{"formula": "CuIn4AlSe8", "sg": "#111", "xc": "optB88-vdW", "formation energy [eV per atom]": -0.58}
{"formula": "Y2Cr2C3", "sg": "#12", "xc": "rMS-RPBEl", "remark": "doubtful: it includes the strain energy of another functional's geometry", "formation energy [eV per atom]": -0.28}